Simulation summary

Compound, Symmetry, Case, Method, Remark, Result
antiparallel bilayer of CdI2-type ZnBr2 on GaSe sliding from AbbA BaC to AbbA CbA stacking, -, "sites lettered from the bottom, anions in capitals, strained to a common lattice", LDA, not checked against measurements; the LDA lacks long-range dispersion, interlayer binding energy (in AbbA BaC stacking) 8.07 meV/Å²
Nb2N (diniobium nitride), P-31m, "vacancy-mediated scandium diffusion, on Nb's site, paired with a vacancy of Nb", r²SCAN, not checked against measurements; activation energies built on it missed their lab check, "activation energy for migration within the (001) plane 3.17 eV; upper bound on the migration barrier for three-dimensional diffusion 3.73 eV; peak energy of the highest impurity–vacancy exchange step, measured from the most strongly bound impurity–vacancy pair 2.38 eV"
alpha-Al2O3, R-3c, "interstitial Ta, charge +1, spin 1, about S6 symmetry, nucleus: O with 4 Al at 1.84 to 1.98 Å, 4.29 Å from the atom with the most spin, mean of 6 alike", HSE06, -, ¹⁷O HFC principal value A_ii (lowest in magnitude) -0.53 MHz; ¹⁷O principal hyperfine coupling constant (middle by magnitude) -0.60 MHz; ¹⁷O principal hyperfine coupling constant (largest in magnitude) -1.22 MHz; core contribution to the ¹⁷O Fermi contact term 0.08 MHz
TiSi2 (titanium disilicide), Cmcm, "V_Si–Ar complex, the lowest of the inequivalent Si sites", PBEsol on rescaled r2SCAN geometries, "not checked against measurements; the lowest interstitial has a host atom off its site, which may take a high barrier to reach; the small cell strains the interstitial, raising its energy; includes the vacancy's move to another kind of site", log10 of the vacancy concentration per host atom required to trap 50% of the Ar at 100 °C -66.1; log10 of the vacancy concentration per host atom required to trap 50% of the Ar at 400 °C -36.9; log10 of the vacancy concentration per host atom required to trap 50% of the Ar at 800 °C -23.2
a-In-Ga-O (cation ratio In:Ga = 2:1), -, "O atom (bonded to 2 In and 2 Ga at 1.90 to 2.30 Å), defect-free, quenched sample 5", HSE06 on r2SCAN geometries, "such values missed their lab check; a learned potential made the glass; the sign means little, as η is near 1", oxygen-17 quadrupolar coupling C_Q 1.99 MHz
"Al0.75Sc0.25N with dual cation substitution by Zn (2.08%) and Hf (2.08%) in the layered-hexagonal (h-BN-type) phase, layers held planar", -, "stress-free, one quasi-random Al34Sc12HfZnN48 cell", PBEsol, not checked against measurements, unit-cell parameter a 3.410 Å; lattice constant c 4.271 Å
4H-SiC, P63mc, "B on Si's site next to vanadium (V, which isn't a vacancy) on Si's site, 4H polytype, charge -1, spin 1/2, on the hexagonal site of Si and the quasi-cubic site of Si, about C1 symmetry, nucleus: Si with 4 C at 1.86 to 1.89 Å, 3.09 Å from the atom with the most spin", r2SCAN on HSE06 geometries, the isotropic part lacks core polarization, isotropic hyperfine interaction with the ²⁹Si nucleus -36.0 MHz; anisotropic ²⁹Si hyperfine constant b (A∥ = a + 2b) -1.70 MHz
amorphous In-Ga-Zn oxide (In:Ga:Zn = 1:3:6), -, nearest metal to an H on metal at an O vacancy holding one H (charge +1), LAK ΔSCF on r2SCAN geometries, "not checked against measurements; a learned potential made the glass; without the cell's charged background, about 0.2 eV higher per unit of positive charge; some sites include a lasting rearrangement of the glass", "mean Ga 2p core-level binding-energy shift over 13 Ga sites (relative to the Ga mean in the defect-free film) 0.18 eV; lowest shift in Ga 2p core-electron binding energy (ΔCEBE) among 13 gallium sites, measured from the gallium mean in the defect-free film -0.20 eV; shift in Ga 2p core-electron binding energy (ΔCEBE) from the Ga average of the film without defects, maximum of 13 gallium sites 0.56 eV; mean Zn 2p core-level binding-energy shift over 9 Zn sites (relative to the Zn mean in the defect-free film) 0.43 eV; lowest shift in Zn 2p core-electron binding energy (ΔCEBE) among 9 zinc sites, measured from the zinc mean in the defect-free film 0.10 eV; shift in Zn 2p core-electron binding energy (ΔCEBE) from the Zn average of the film without defects, maximum of 9 zinc sites 0.68 eV"
the reactant complex of the gas-phase ligand exchange RuHCl3 + BH3 → RuH2Cl2 + BH2Cl, -, singlet, r2SCAN-D4//ωB97X-D3(BJ), not checked against measurements; a ground state's spin is unsure, enthalpy relative to the separated reactants at 298 K -78.4 kJ/mol
phosphorus interstitial in amorphous Cu50Zr50, -, "relaxed from the largest voids, mean over sites", RPBE on r2SCAN geometries, the same calculation in r2SCAN missed its lab check; a learned potential made the glass; some hops end in hardly any well; single hops understate the barrier to diffusion, minimum single-hop barrier 0.99 eV
near-interfacial V_Si center in an Al2O3-on-Si(001) stack, -, "4.6 Å into the Si from interface 2, the lower (001) face of Si against Al2O3, at a site bonded to 4 Si", r²SCAN, one site in one model; a metastable level in HSE06; a nearby site is lower; a lower state of another sort isn't counted; not converged with the cell's size; the same calculation in HSE06 missed its lab check, energy of the 0/-2 charge transition level above the valence-band maximum of silicon 0.55 eV
the reaction MoCp2Cl2* → MoCpCl2* + (Cp)* on Mo(110) precovered with 11.4 H per nm², -, 1.75 nm² cell, harmonic transition-state theory on RPBE//rev-vdW-DF2, "an adsorbed state may be short-lived; DFT didn't follow the whole path; may be too fast, as any rise to the separated fragments isn't counted", log10 k_fwd (s⁻¹) at 200 °C -5.0; log10 k_fwd (s⁻¹) at 300 °C -1.9; log10 k_fwd (s⁻¹) at 400 °C 0.2